According to the study of a defect (r²SCAN+rVV10, against HSE06's band edges), the S_Cl defect in K2HfCl6 (I4/m) has a defect formation energy E_f (E_F at midgap, most favorable chemical potentials) of 1.26 eV, an emission peak energy of 1.68 eV and a classical capture barrier of 0.50 eV.